DFT results

alpha-As2Te3 (C2/m) / r²SCAN / formation enthalpy: 0.00 eV per atom [experiment: formation enthalpy = -37.7 kJ/mol (monoclinic, 298.15 K)]
cubic BAs (F-43m) / HSEsol / formation enthalpy: -0.13 eV per atom
β-SrCN2 (R-3m) / optB88-vdW / formation enthalpy: -0.99 eV per atom [experiment: SrCN2 (phase not stated): formation enthalpy = -72.5 kcal/mol (298 K)]
monoclinic CuHg(SeO3)2 (No. 14) / PBE (remark: it relaxed far from the starting structure) / formation enthalpy: -0.65 eV per atom